First-principles data

Crystal  Symmetry  Method  Result
ZnK6P5  Pmmn  r2SCAN+rVV10  average K Bader charge 0.75 e; average Zn Bader charge 0.31 e; average P Bader charge -0.96 e
PtPd3Mn  Cmcm  r2SCAN meta-GGA  unscreened plasma frequency 3.81 eV; root mean square (RMS) electron velocity on the Fermi surface 2.91 ×10⁵ m/s; ρλ 12.6 ×10⁻¹⁶ Ω m²; plasma frequency along the direction where it is lowest 3.27 eV; ħω_p (max) 4.70 eV; resistivity–mean free path product along the best axis 8.96 ×10⁻¹⁶ Ω m²
InZn2Zr3  P4/mmm  r2SCAN meta-GGA  zirconium 4d occupation number per atom 3.4; occupied Zr 4d band center relative to the Fermi level -1.62 eV; zinc 3d occupation number per atom 9.9; occupied Zn 3d band center relative to the Fermi level -7.20 eV; indium 5s occupation number per atom 1.1; occupied In 5s band center relative to the Fermi level -6.23 eV
Zn3Mg5  I4/mmm  r2SCAN meta-GGA  unscreened Drude plasma energy 7.92 eV; smallest eigenvalue of the unscreened plasma frequency tensor 7.85 eV; lowest plasmon energy ħω_pl 11.56 eV; negative of the ratio of the real to the imaginary part of the permittivity at 633 nm 2.0; solar absorptance of an opaque sample 13 %; luminous transmittance T_lum for a 10 nm thin film 17 %